compound; space group; functional; theoretical band gap [eV]
SO2 (sulphur dioxide); Fm-3m, No. 225; r²SCANh; 0.56